DFT results

At the DFT-PBEsol level, Na2HgSnSe2S2 (C2) shows a bulk modulus B0 of 25 GPa.
According to DFT-HSE06, NaLiSrBr4 (Cm, #8) (at p = 4 GPa) has a lowest optical phonon frequency at Γ (imaginary shown as negative) of 40.99 cm⁻¹.
According to MS2, GeSiCSn (R3m, #160) (remark: doubtful: it includes the strain energy of another functional's geometry) has a ΔEf of 0.37 eV atom⁻¹.
According to DFT-PBEsol, Zr2WSi2 (P4/mbm, #127) has a bulk modulus B0 of 184 GPa.
At the r2SCAN+D3(BJ)-ATM level, Ba2AlTaO6 (barium aluminum tantalate) (Fm-3m, #225) shows a lowest optical phonon frequency at Γ (imaginary shown as negative) of 142.1 cm⁻¹, a mean clamped-ion dielectric constant of 4.317, a mean long-wavelength refractive index of 2.078 and a signed birefringence (nε − nω) of 0.000.
At the PET-MAD-S 1.6 (machine-learned potential) level, CuAgHgSnS4 (I-4) (+2.25% biaxial strain in the (001) plane) (remark: without LO-TO splitting) shows a maximum zone-center phonon frequency (no LO-TO splitting) of 310 cm⁻¹.
According to mBEEF, CdTi4SnC2 (P-6m2, #187) has an atomic volume of 14.7 Å³ per atom.
At the SevenNet-l3i5 (machine-learned potential) level, Ba4MgZn3Ge4 (I-42m, #121) shows an atomic volume of 28.2 Å³ per atom.
At the HISS level, MoPt2 (Immm, #71) (biaxially strained by +1.6% in the (100) plane, cell otherwise fixed) shows a lowest optical phonon frequency at Γ (imaginary shown as negative) of 107.4 cm⁻¹.
At the DFT-HSE06 level, half-Heusler YPdSb ((001) in-plane biaxial strain of -1.2%) shows a calculated lowest direct bandgap of 1.308 eV.
According to PET-OMat-S (machine-learned potential), In5B2Sb7 (I-4m2, #119) has an isotropic shear modulus μ (Hill approximation) of 21.52 GPa, a Hill Young's modulus EH of 56.02 GPa, an elastic stiffness c11 of 74.23 GPa, an elastic stiffness c12 of 27.95 GPa, an elastic stiffness c13 of 36.29 GPa and an elastic stiffness c33 of 74.20 GPa.
According to r2SCAN+D3(BJ), HfSn2S5Se (Cm, #8) (-3% strain applied along the [001] axis) has an atomic volume of 23.3 Å³ per atom.